First-principles data

We ran r2SCAN+rVV10 on PtSi2P4 (space group P-3) and found that its net moment is 0.0 μB per atom.